Computed values

Calculations on NdO2 in Fm-3m (at 4 GPa) with WC yield a net magnetization of 0.67 μB per atom.

With r²SCAN, we obtain for Zn2Ta2VO8 (zinc tantalum vanadium oxide) in C2/c a net magnetization of 0.00 μB per atom.

With r²SCAN, we obtain for ScBi2FeO6 (scandium bismuth iron oxide) in C2/m (at the lattice parameters of RuBi2FeO6) a net magnetization of 0.25 μB per atom.

Calculations on a freestanding sheet of RuNiI6 (ruthenium nickel iodide) with GGA-PBEsol yield a net magnetization of 0.00 μB per atom.

Calculations on HfFe2 intermetallic in Fd-3m with GGA-PBEsol yield a net magnetization of 1.03 μB per atom. Experimentally, it has a saturation moment per atom of 0.973 μB (MgCu2 type).

With GGA-PBE, we obtain for Cs2RhCl3I3 in R3m a net magnetization of 0.10 μB per atom.

With GGA-PBE, we obtain for CdMnSeTe in Cm a net magnetization of 0.00 μB per atom.

With GGA-PBE, we obtain for MnFePd6 in Fm-3m (on the lattice of MnFeNi6) a net magnetization of 0.99 μB per atom.

Calculations on CrBr3 (chromium bromide) in R-3 (-1.5% strain along the [1-100] axis, no transverse cell relaxation) with rev-vdW-DF2 yield a net magnetization of 0.75 μB per atom. In the lab, unstrained CrBr3 (R-3) shows a saturation moment per atom of 0.75 μB (extrapolated to 0 K).

Calculations on Fe3Pt2Ni3 intermetallic in Pmmm ((010) plane strained biaxially by -0.5%) with GGA-PBE yield a net magnetization of 1.41 μB per atom.

Calculations on BaCdFe4O8 (barium cadmium iron oxide) in Imm2 with PBE+U yield a net magnetization of 0.00 μB per atom.

With r²SCAN, we obtain for L12 Fe3Ga a net magnetization of 1.81 μB per atom.

Calculations on Na3Fe3NiO8 (sodium iron nickel oxide) in R-3m ((0001) plane strained biaxially by +0.8%) with GGA-PBEsol (remark: doubtful) yield a net magnetization of 0.20 μB per atom.

Calculations on BaMoP2O8 in P-3m1 with GGA-PBEsol yield a net magnetization of 0.17 μB per atom.

With HSE, we obtain for Mo3CrN4 (molybdenum chromium nitride) in C2/m (under uniaxial strain of +1.5% in the [0001] direction) a net magnetization of 0.00 μB per atom.

Calculations on TmYAg2 intermetallic in Fm-3m ((111) plane strained biaxially by -1.5%) with GGA-PBE yield a net magnetization of 0.33 μB per atom.

With GGA-PBEsol, we obtain for HfTi2Cr2N5 (hafnium titanium chromium nitride) in R3m a net magnetization of 0.42 μB per atom.

Calculations on Li2Ni3SbO8 in R-3m ((0001) plane strained biaxially by +4.5%) with GGA-PBE yield a net magnetization of 0.21 μB per atom.

With DFT-LDA, we obtain for Fe2Co2N (iron cobalt nitride) in P4/mmm ((001) plane strained biaxially by +0.8%) a net magnetization of 1.47 μB per atom.

With GGA-PBEsol, we obtain for Co2PtPd intermetallic in Cmmm a net magnetization of 1.16 μB per atom.

Calculations on CoAgAl2 intermetallic in P4/mmm ((001) plane strained biaxially by -3.6%) with GGA-PBE yield a net magnetization of 0.09 μB per atom.

Calculations on LiCrSSe in R3m with GGA-PBE yield a net magnetization of 0.75 μB per atom.

Calculations on InAsNi2O6 in R3 with GGA-PBEsol yield a net magnetization of 0.00 μB per atom.

Calculations on La2RuAlO6 (lanthanum ruthenium aluminum oxide) in C2/m with GGA-PBE yield a net magnetization of 0.10 μB per atom.